First-principles data

Q: What does r2SCAN give for Ca7Bi3O2 [I4/mmm] (+2.4% biaxial (001) strain at constant perpendicular cell length)?
A: The mean nearest-neighbor separation is 2.736 Å, the shortest Bi–neighbor distance in the first coordination shell is 3.289 Å and the distance from bismuth to the furthest atom in its first coordination sphere is 3.494 Å.

Task: estimate the PET-OMat-S (machine-learned potential) result for Ta2IrNi8 [C2/m].
Answer: min. optical phonon freq. at Γ (imag. as negative) 103.8 cm-1

Task: estimate the r2SCAN result for SrTaNO2 [Pmc21].
Answer: mean atomic volume 13.3 A^3/atom

Task: estimate the r2SCAN result for NaAlSiSe4 [I-4] (remark: doubtful).
Answer: effective mass of electrons 1.49 m₀

Q: What does PBEsol give for manganese dichloride [P4/nbm]?
A: The net magnetic moment μ is 0.00 μB/atom.

Task: estimate the v2-sregTM result for Pt5S3Se6Te [P3m1] ((0001) plane strained biaxially by +0.75%).
Answer: electronic density of states near the Fermi level (within about 0.4 eV) 0.266 states/eV per atom

Q: What does vdW-DF-cx give for V2Ir5Mn [Amm2]?
A: The electronic density of states near the Fermi level (within about 0.2 eV) is 0.660 states/eV per atom, the spin polarization around the Fermi energy is -26.59 % and the maximum local spin moment is 2.166 Bohr magnetons.

Task: estimate the QSGW result for Al2SeSCl2 [Pm] (uniaxially strained by -1.2% along [010]).
Answer: computed electronic band gap 6.23 eV

Q: What does HSE12 give for Sb2PTe3 [Cm] (lattice fixed to that of As2PTe3)?
A: The computed electronic band gap is 0.00 eV.

Task: estimate the LDA result for Pd9Ni2Au [P4/mmm].
Answer: electronic density of states near the Fermi level (within about 0.4 eV) 1.539 states/eV per atom, spin polarization around the Fermi energy -28.78 % and maximum local spin moment 0.800 Bohr magnetons

Task: estimate the rev-vdW-DF2 result for Sc4MoIr3 [I4/mmm] (remark: doubtful).
Answer: net magnetic moment μ 0.08 μB/atom

Task: estimate the r2SCAN+D3(BJ) result for PdNb2S6 [C2/m] (+2% uniaxial strain along [010]).
Answer: distance from palladium to the furthest atom in its first coordination sphere 2.338 Å and mean lateral strain ε_lat -0.382 %

Task: estimate the DD-RSH-CAM result for Li5HF4 [R-3m] (+3% biaxial strain in the (0001) plane) (remark: doubtful: the k-mesh, or the interpolation on it, may be too coarse).
Answer: computed min. direct gap 9.642 eV

Q: What does r2SCAN give for BaPbTeO6 [P312]?
A: The mean atomic volume is 16.6 A^3/atom.

Task: estimate the SevenNet-l3i5 (machine-learned potential) result for GdScCu4 [Pmma].
Answer: energy difference ΔE with respect to the Pmna ordered configuration -1.574 meV per atom

Q: What does vdW-DF3-opt2 give for Y4N2STeSe [P1]?
A: The computed electronic band gap is 1.01 eV.

Task: estimate the HSE06 result for InGaB2N4 [P1].
Answer: computed min. direct gap 3.182 eV

Task: estimate the PBEsol result for Rh2CoNiAl4 [R-3m] (remark: without LO-TO splitting).
Answer: maximum zone-center phonon frequency (no LO-TO splitting) 343 cm-1

Task: estimate the r2SCAN result for Ca2MnSe3 [Cmcm] (spins alternating (001) planes).
Answer: density ρ 4.001 g/cm3 and mean nearest-neighbor separation 2.663 Å

Q: What does HSE06+D3(BJ) give for Ti2SiSbTe2 [P-4m2] (remark: without LO-TO splitting)?
A: The maximum zone-center phonon frequency (no LO-TO splitting) is 334 cm-1.

Q: What does PBEsol give for Pt8GaGe2 [Immm]?
A: The Debye temperature Θ_D from the average sound velocity is 232.2 K.

Task: estimate the LDA result for Re4Fe7RhSi4 [P-43m].
Answer: net magnetic moment μ 0.61 μB/atom

Task: estimate the MS1 result for Rh3PtCu3 [R3m].
Answer: computed electronic band gap 0.00 eV

Task: estimate the PBEsol result for Pt2Pd3Cu [P4/mmm] (uniaxially strained by -0.8% along [100]).
Answer: mean atomic volume 14.1 A^3/atom

Q: What does r2SCAN+SOC give for In2SnC [P63/mmc]?
A: The mean atomic volume is 19.9 A^3/atom.

Q: What does PET-OMat-S (machine-learned potential) give for Nb8CuNi3Ag12 [R-3m]?
A: The K_0 is 122 GPa.

Task: estimate the HSE06 result for LaRuFeSi2 [I-4m2].
Answer: elastic stiffness constant C33 151.1 GPa, elastic stiffness constant C44 75.40 GPa, VRH Poisson's ratio 0.212, longitudinal wave velocity of the polycrystalline aggregate 5.797 km s⁻¹, transverse elastic wave velocity in the polycrystal 3.506 km s⁻¹ and Debye temperature Θ_D from the average sound velocity 449.2 K

Task: estimate the WC result for Ba2CdH6 [I4/mmm] (remark: without LO-TO splitting).
Answer: maximum zone-center phonon frequency (no LO-TO splitting) 1229 cm-1

Q: What does PBEsol give for NaCaSb [F-43m]?
A: The orientationally averaged effective hole mass (harmonic average) is 1.849 m₀ and the median optical excitation energy is 3.494 eV.

Task: estimate the DD-r2SCANH result for Y2InGaC2O2 [P3m1].
Answer: computed min. direct gap 2.539 eV

Task: estimate the PBEsol result for Zr2Mo2CN3 [Imm2].
Answer: a-axis lattice constant 2.981 Å, lattice constant b 11.51 Å, lattice parameter c 5.204 Å, density ρ 7.970 g/cm3 and mean nearest-neighbor separation 2.176 Å

Task: estimate the r2SCAN result for GdHgAsO [P4/nmm].
Answer: ΔE_f -1.71 eV atom⁻¹